Simulation summary

With PBEsol, we obtain for the Ti4CoBi2(101) surface (space group I4/mcm) (10.9 Å film) a work function Φ of 3.79 eV.
Calculations on the Sc5As4Se(110) surface (space group I4/m) (12.1 Å film) with PBEsol yield a work function Φ of 3.92 eV.
Calculations on the Ba2MgAu(110) surface (space group P4/mmm) (5.7 Å film) with r2SCAN yield a work function Φ of 2.20 eV.
Calculations on the Co4Pd(10-11) surface (space group R-3m) (6.6 Å film) with optB88-vdW yield a work function Φ of 4.54 eV.
With HSE06, we obtain for a (10-10) surface slab of CaAg2In (about 8 Å thick (on the ordered crystal's own axes), with Cd for the outermost Ag) a work function Φ of 3.28 eV.
Calculations on the Nb4VC5(110) surface (space group C2/m) (8.8 Å film) with HSE06 yield a work function Φ of 3.45 eV.
With PBEsol, we obtain for the HfCrSi(010) surface (space group Pnma) (5.1 Å film) (remark: doubtful) a work function Φ of 3.91 eV.
With r2SCAN, we obtain for the BaRhIrSn2(100) surface (space group P4/nmm) (4.6 Å film) a work function Φ of 3.34 eV.